First-principles data

## Ca-Ag-Au compound Ca3AgAu2 (space group P4/mmm, tetragonal)
r²SCAN results
bulk modulus: 50 GPa

## MgNiGe2 (space group P4/nmm)
r²SCAN results
colour CIELAB (L*): 79
colour CIELAB (a*): -3
colour CIELAB (b*): -3
colour CIELAB (C*): 4

## lithium thallium vanadium iodide (LiTlVI6) (space group C2, monoclinic)
r2SCAN+U+rVV10 results
states at Fermi level with spin-orbit coupling: 0.54 per eV per atom

## Sc3Ru3Ge2Si (space group P-62m)
r²SCAN results
electrons per atom (filled shells, Ge 4p): 3.1
band centre from the Fermi level (filled shells, Ge 4p): -3.07 eV
electrons per atom (filled shells, Si 3p): 2.7
band centre from the Fermi level (filled shells, Si 3p): -4.30 eV

## Na2PSe2S (space group C2/m)
r2SCAN+rVV10 results
electrons per atom (filled shells, P 3p): 3.0
electrons per atom (filled shells, Se 4p): 4.7
band centre from the valence band top (filled shells, Se 4p): -1.85 eV
electrons per atom (filled shells, S 3p): 4.8
band centre from the valence band top (filled shells, S 3p): -2.51 eV

## (NH4)4P4S8·2H2O (space group Pbam, orthorhombic)
r2SCAN+rVV10 results
density: 1.65 g/cm³

## BaEuSiS4 (space group P2_1/m, monoclinic)
HSE results
calculated least direct gap: 2.28 eV

## W-Ru-Ir compound WRuIr2 (space group Ama2, orthorhombic)
r²SCAN results
unscreened plasma energy of free electrons: 4.85 eV
least unscreened plasma energy over polarisations: 4.56 eV
sunlight absorbed by an opaque piece: 39 %
daylight through a 10 nm film: 9 %
width of hyperbolic range: 0.00 eV
mean interband ε2 from 800 to 2500 nm: 37

## CuC5NH5Cl3 (space group P-1)
r2SCAN+rVV10 shifted to the HSE06 gap results
refractive index at 589 nm (at 28° from a): 1.69
refractive index at 589 nm (at 54° from b): 2.10
refractive index at 589 nm (at 19° from c): 2.24

## MnPd3O6 (space group Cmmm)
r2SCAN+U results
electrons per atom (filled shells, Mn 3d): 5.1
band centre from the valence band top (filled shells, Mn 3d): -2.93 eV
electrons per atom (filled shells, Pd 4d): 8.1
band centre from the valence band top (filled shells, Pd 4d): -3.91 eV
electrons per atom (filled shells, O 2p): 4.9
band centre from the valence band top (filled shells, O 2p): -4.44 eV

## AuAsSe4 (space group P-1)
r2SCAN+rVV10 results
field gradient Vzz (As): -2.25 ×10²¹ V/m²
field gradient's asymmetry (As): 0.52
quadrupole coupling size (As): 16.9 MHz
highest NQR line (As): 8.85 MHz

## Ti-Pd-Au-In compound TiPdAuIn (space group F-43m, cubic)
r²SCAN results
unscreened plasma energy of free electrons: 4.31 eV
lowest plasmon: 11.65 eV
sunlight absorbed by an opaque piece: 49 %
daylight through a 10 nm film: 27 %
mean interband ε2 from 800 to 2500 nm: 27

## silver tin telluride (AgSn5Te6) (space group C2/m, monoclinic)
r2SCAN+rVV10 results
bulk modulus: 49 GPa

## Ba-Sr-Pb compound BaSr3Pb2 (space group Pmc2_1, orthorhombic)
r2SCAN shifted to the HSE06 gap + spin-orbit coupling results
calculated onset above band gap: 0.24 eV
onset of direct absorption at 10 per μm: 1.09 eV
direct absorption at 589 nm: 57 per μm
efficiency of an ideal solar cell 0.5 μm thick by direct absorption: 1.8 %

## MnAlSi (space group Pnma)
r²SCAN results
distance to the next valence band: 0.00 eV

## La2Co4GaAl (space group P-3m1)
r²SCAN results
field gradient Vzz (La): -12.1 ×10²¹ V/m²
field gradient's asymmetry (La): 0.00
quadrupole coupling size (La): 60.1 MHz
highest NQR line (La): 12.9 MHz
field gradient Vzz (Ga): 12.3 ×10²¹ V/m²
field gradient's asymmetry (Ga): 0.00

## Na2CuSnSe4 (space group I-4)
r2SCAN+rVV10 results
hole mass (in the ab plane): 2.2 m_e
hole mass (along c): 0.48 m_e

## sodium thallium chloride (NaTlCl4) (space group I4_1/a, tetragonal)
r2SCAN+rVV10 results
nearest neighbours (Tl–Cl): 2.47 Å
nearest neighbours (Na–Cl): 2.84 Å

## La-Pd-Bi compound LaPd2Bi (space group Pmmn, orthorhombic)
r²SCAN results
electrons per atom (filled shells, La 5d): 2.0
band centre from the Fermi level (filled shells, La 5d): -2.77 eV
electrons per atom (filled shells, La 4f): 0.2
band centre from the Fermi level (filled shells, La 4f): -2.33 eV
electrons per atom (filled shells, Pd 4d): 9.4
band centre from the Fermi level (filled shells, Pd 4d): -3.00 eV

## Nb2Cr3Ir (space group P63/mmc)
r²SCAN results
plasma frequency: 1.47 eV
rms Fermi velocity: 1.34 ×10⁵ m/s
resistivity times mean free path: 33.0 ×10⁻¹⁶ Ω m²
lowest plasma frequency: 1.43 eV
highest plasma frequency: 1.50 eV
resistivity times mean free path along best axis: 32.2 ×10⁻¹⁶ Ω m²

## C9H9Cl3 (space group P-1, triclinic)
r2SCAN+rVV10 results
elastic constant (C45): 0.3 GPa
elastic constant (C46): -4.2 GPa
elastic constant (C56): 0.5 GPa

## Sc-Cu-Zn-In compound ScCuZnIn (space group F-43m, cubic)
r²SCAN results
unscreened plasma energy of free electrons: 5.59 eV
lowest plasmon: 13.00 eV
sunlight absorbed by an opaque piece: 45 %
daylight through a 10 nm film: 21 %
mean interband ε2 from 800 to 2500 nm: 9.4

## manganese cobalt zinc nitride (MnCo2ZnN) (space group P4/mmm, tetragonal)
r²SCAN results
quadrupole coupling size (Co): 42.4 MHz
highest NQR line (Co): 8.96 MHz
field gradient Vzz (Zn): 0.25 ×10²¹ V/m²
field gradient's asymmetry (Zn): 0.00
quadrupole coupling size (Zn): 0.737 MHz
highest NQR line (Zn): 0.221 MHz

## Na4NiI6F (space group Cm)
r2SCAN+U+rVV10 results
nearest neighbours (Na–F): 2.13 Å
nearest neighbours (Ni–I): 2.70 Å